- methylated amorphous SiO2 (a model of SiOCH), with 2.8 Si-CH3 and 1.4 OH per nm², diethyl disulfide adsorbed, 1.45 nm² cell: r²SCAN+rVV10 (remark: not checked against measurements; one patch of a glass that a learned potential made; the slab may have a lower form) energy of molecular adsorption, with negative values meaning bound -0.75 eV
- Σ75 (7-51)[11-2] symmetric tilt grain boundary in bcc W: GGA-PBEsol (remark: not checked against measurements) work of separation (W_sep) 5.14 J/m²
- pristine m-ZrO₂(1̄11), ordered monolayer of the phosphonic acid C12H27O3P (R-PO(OH)2 → RPO3H* + H*, R = dodecyl, H* on a surface anion), surface density 4.51 molecules per nm², 2 in each cell: rev-vdW-DF2 (remark: not checked against measurements; a proton has passed between the heads, so the equation gives their average form) energy change per molecule on reaction of the gas with the uncoated surface (negative if energy is released) -3.39 eV, energy change per unit area on reaction of the gas with the uncoated surface (negative if energy is released) -15.3 eV/nm²
- a-InGaO (In:Ga = 1:5), interstitial H (charge 0; with a neutral H atom or a hole on O): HSE06 on r²SCAN geometries (remark: not checked against measurements; a learned potential made the glass; such forms are almost never the stable ones; most sites aren't minima in HSE06) square root of the second central moment of the full In, Ga and H EPR hyperfine pattern (mean over 5 sites) 23.3 mT, minimum standard deviation of the full EPR spectrum due to In, Ga and H hyperfine coupling among 5 sites 21.0 mT, highest root-mean-square width of the overall ESR hyperfine envelope from In, Ga and H nuclei among 5 sites 24.7 mT, standard deviation (1σ) across 5 sites of the overall rms ESR linewidth from In, Ga and H hyperfine coupling 1.5 mT
- pristine surface of amorphous InGaZnO₄, Cl atom (bonded to Ta, and to Zn of the surface) of intact adsorbed TaCl5, surface concentration Γ = 0.86 nm⁻²: r²SCAN ΔSCF on r²SCAN+rVV10 geometries (remark: its lab check passed, but had no case like this; one small patch, and a learned potential made the glass; partly dissociated, with a bond stretched by over 18%; a bond of the surface opens) binding energy Eb of the chlorine 2p3/2 level with respect to the vacuum level of the surface without adsorbates (calibrated to one measured line) 205.02 eV
- Tl interstitial in carbon-doped oxide (SiCOH) with CH3:Si = 2:3, charge state +1, EF at midgap, averaged over the lowest-energy site of each cell: r²SCAN (remark: not checked against measurements; the glass is a bond-switching model) E_sol vs. bulk Tl 0.28 eV, solution energy (atomic Tl reference) -1.80 eV
- amorphous SiBCN network in which 8% of the atoms are hydrogen (simulation cell Si₂₈B₂₄N₅₄C₈H₁₀), reaction Si-N + H2 → Si-H + H-N of one molecule with one Si-N bond, at one 1.77 Å bond picked as typical, with the attacked Si bonded to 4 N, and the leaving N to 1 B and 2 Si at angles of 110° and 130° to the bond, before the molecule comes: r²SCAN+rVV10 (remark: the glass is a bond-switching model) net Bader charge of the silicon atom under attack 3.07 e, partial charge (Bader) on the leaving N -2.30 e
- amorphous Ta₂O₅ surface bearing 4.7 OH groups per nm², reaction C5H7O2* + H2 → Hacac + H* at a full inhibitor layer of acetylacetone (enol) (bound by Hacac + OH* → C5H7O2* + H2O; 3.1 per nm²), 10 Pa gas pressure, 1.27 nm² cell: transition-state theory on rev-vdW-DF2//r²SCAN+rVV10 (remark: r2SCAN+rVV10 missed its lab check on layers' densities and losses; one patch of a glass that a learned potential made; the slab has a lower form) Ea(from adsorbed state, 250 °C) in the Arrhenius rate law 1.17 eV, log10 of the surface reaction rate constant relative to the adsorbed state, k in s⁻¹, T = 250 °C -1.0, Arrhenius activation energy for desorption of the gaseous product at 250 °C 0.78 eV, log10[k_des(product) (s⁻¹)] at 250 °C 11.6, log10 γ (γ = reaction probability per collision) at 250 °C -15.1
- a-Si₃N₄ (F: 4.3 nm⁻², NH: 4.3 nm⁻²), reaction F* + RuO4 → RuO4F* (bound by one of its O in the place of that F), 1.16 nm² supercell: rev-vdW-DF2//r²SCAN+rVV10 (remark: r2SCAN+rVV10 missed its lab check on barriers; a higher saddle may lie on the way; its edge-sharing tetrahedra may be unusually reactive; one patch of a glass that a learned potential made; the slab has a lower form) energy barrier with respect to the adsorbed state 1.39 eV, saddle-point energy relative to the isolated reactants 0.92 eV
- a 3-layer stack of MoSe2 in AbA BcB CbC stacking, sites lettered from the bottom, anions in capitals: optB86b-vdW (remark: not checked against measurements) Ev vs. top-surface vacuum level -5.249 eV, CBM energy referenced to the top-surface vacuum level -4.217 eV
- a single Si adatom on Si(111), with one H on each top Si atom: GGA-PBEsol (remark: not checked against measurements; it has partly or wholly broken a bond of the surface) E_ads (vs. isolated atom, negative = bound) -2.791 eV
- clean RuAl(110), Br atom (bonded to Si; one of 2 alike) of intact adsorbed SiBr4, surface concentration Γ = 1.00 nm⁻²: r²SCAN on r²SCAN+rVV10 geometries (remark: at best metastable, as a reacted form is lower) Bader effective charge of bromine in the ground state -0.64 e